Calculated properties

* AlN (aluminum nitride), Ru_Al, charge -1, spin 1, about C3v symmetry, nucleus: Al with 4 N at 1.86 to 1.93 Å, 3.21 Å from the atom with the most spin, mean of 3 alike: PBEsol on HSE06 geometries (remark: the ground state is unsure) ²⁷Al quadrupolar coupling constant 4.54 MHz, N↑ − N↓ in the atom's Voronoi cell 0.004 electrons
* glassy InGaZnO₄, In atom (bonded to 6 O; to 5 O without the defect; 2.85 Å from the defect) at interstitial H (charge -1; as a hydroxyl; nearest metals Ga at 2.6 Å, Ga at 2.7 Å, In at 2.9 Å, Ga at 3.0 Å and Ga at 3.4 Å): LAK on r2SCAN geometries (remark: such values missed their lab check, which had only other elements; a learned potential made the glass; metals trap two of the electrons, and in HSE06 such forms are almost never as stable as charge +1; includes a lasting rearrangement of the glass) quadrupole coupling constant C_Q of ¹¹⁵In 309 MHz
* Ge (germanium), Ag_Ge, minimum-energy configuration at every charge state: DD-r2SCAN (remark: the spin is unsure) minimum principal component of the elastic dipole tensor, charge state +1, Fermi level at the valence band maximum (positive for expansion) -1.5 eV, median eigenvalue of P_ij for q = +1 and E_F = E_v (positive = lattice expansion) -1.5 eV, maximum principal elastic dipole, charge +1, E_F − E_VBM = 0 (positive for expansion) 10.4 eV
* CF₂ adsorbate on bixbyite In₂O₃(111) bearing 10.1 F per nm² from fluorination, adsorbed as the whole molecule, 0.56 per square nanometre: r2SCAN+rVV10 (remark: electrons probably enter the slab's conduction band, so it's sensitive to the cell and method; a lower structure may have been missed; one of several forms of this termination) Bader charge on the adsorbate (net, positive for electron loss) 1.18 e, adsorption-induced vacuum level shift -0.93 eV
* bond-breaking step (CH₃)₃CNH₂* → (CH₃)₃CNH* + hydrogen adatom on molybdenum (110) with a preadsorbed NH density of 10.7 nm⁻², A = 1.12 nm²: r2SCAN+rVV10//rev-vdW-DF2 (remark: the same calculation in rev-vdW-DF2 missed its lab check on clean surfaces' barriers) activation barrier relative to the adsorbed reactant 1.22 eV, transition-state energy relative to the gas-phase reactant 0.46 eV, change in apparent activation energy relative to the clean surface, both measured from the gas phase 1.26 eV
* gaseous Ni(SiHCl2)(acac), acac: acetylacetonate: ωB97M-V//ωB97X-D3(BJ) (remark: a ground state's spin is unsure) E(triplet) − E(singlet) 2.6 kJ mol⁻¹
* La₂Hf₂O₇ with an amorphous structure, reaction La-O + NH3 → La-NH2 + H-O of one molecule with one La-O bond, for one 2.57 Å La–O linkage taken as typical, its attacked La having 6 bonds to O and its outgoing O bridging 4 La at 97°, 98° and 146° to the linkage: r2SCAN+rVV10 (remark: a learned potential made the glass) theoretical Γ-point band gap of the cell before the molecule is introduced 4.20 eV
* amorphous HfO₂ on an amorphous InGaZn₄O₇ substrate, Zn atom (bonded to 4 O at 1.93 to 2.03 Å; 2.7 Å from the defect's centre; 0.3 Å into the amorphous HfO2 from the interface) at an O vacancy (charge +2; 2.0 Å into the amorphous InGaZn4O7 from the interface) in a stack: PBEsol ΔSCF on HSE06 geometries (remark: atoms' shifts narrowly missed their lab check; one small model of the interface; includes a wider rearrangement of the stack; atoms move off their sites) E_B(Zn 2p, with defect) − E_B(Zn 2p, same atom without defect) 0.33 eV, Zn 2p initial-state shift referenced to the same atom without the defect 0.41 eV, contribution of final-state screening to the zinc 2p XPS shift compared with the same atom without the defect -0.08 eV
* C-type yttrium oxide, (Ge_Y–V_Y) defect complex, charge -1, spin 1/2, on the Y site with 6 O at a mean 2.28 Å and the Y site with 6 O at a mean 2.28 Å, about C1 symmetry, nucleus: Y with 6 O at 2.20 to 2.49 Å, 2.21 Å from the atom with the most spin: DD-PBE0 on HSE06 geometries (remark: this charge is never the stable one; the isotropic part lacks core polarization) isotropic part of the ⁸⁹Y hyperfine tensor 8.72 MHz, A_dip(⁸⁹Y) (A∥ = A_iso + 2A_dip) -0.11 MHz
* Si(100)-(2×1), with one Cl on each dimer atom, etch step (*Si)2(*SiCl)SiCl + Cl(g) → (*Si)(*SiCl)SiCl2 + *Si• (Cl• breaking the Si-Si back bond; biaxially strained by -2%), 1.14 nm² cell: rev-vdW-DF2//r2SCAN+rVV10 (remark: r2SCAN+rVV10 missed its lab check on barriers; a barrierless path may exist; a lower path may exist; semilocal DFT tends to lower or remove radicals' barriers; the saddle may be that of another motion) forward barrier measured from an intermediate 0.25 eV
* the gas-phase protolysis MoOClI3 + HI → MoOI4 + HCl: transition-state theory with Eckart tunneling on ωB97M-V//ωB97X-D3(BJ) (remark: this method missed its lab check on rates; part of the path wasn't followed, so the barrier may be higher) log10(k_∞/k_coll) at 100 °C -10.9, log10(k_∞/k_coll) at 200 °C -9.6, log10(k_∞/k_coll) at 300 °C -8.8, log10(k_∞/k_coll) at 400 °C -8.1
* CaF2 in Fm-3m, interstitial Pt, with the pure elements as reservoirs: rev-vdW-DF2 with HSE06 band edges (remark: a lower state may be missing; not checked against measurements) formation energy (E_F = E_g/2) 6.60 eV, most stable charge state with the Fermi level at midgap 0.00 e